First-principles data

Within rev-vdW-DF2, the (100) Hf3Ge2 surface (P4/mbm, tetragonal) (film 3.5 angstroms in thickness) is found to have a work function of 4.15 eV. The (100) surface of Sc5InN6 (C2/m) (9.6 Å film) was studied in TPSS, where its ionization energy equals 3.35 eV. Within r2SCAN+rVV10, substitutional Al on the Co site in Co4NbTi (F-43m, cubic) (substituted fraction x = 1/16) (remark: doubtful) is found to have a net spin moment of the cell of 18.5 μB. A neutral Se vacancy defect in GeSb2SeTe3 (R3m, rhombohedral) (28-atom supercell, -1.5% in-plane biaxial strain, (0001)-oriented in the ordered crystal's frame, pure-element reservoirs) was studied in DFT-LDA (remark: doubtful: it includes the strain energy of another functional's geometry), where its formation energy equals 1.69 eV. Within DFT-LDA, a neutral Te vacancy defect (next to 1 Bi and 2 Sb) in a sheet of BiSbTe3 (20 atoms/cell) (remark: doubtful) is found to have an ionization energy of 4.85 eV. the (100) B2AlN3 surface (I-4m2, tetragonal) (film 8.2 angstroms in thickness) was studied in SCAN (remark: doubtful: it includes the strain energy of another functional's geometry), where its surface energy equals 2.19 J/m². Within PBE+D3(BJ), a sheet of InGaS2 (R3m) (2 layers) is found to have a cleavage energy of 0.31 J/m². Within DFT-LDA, the (10-10) alpha-NiS surface (P63/mmc, hexagonal) (film 6.0 angstroms in thickness) is found to have a surface energy of 0.80 J/m².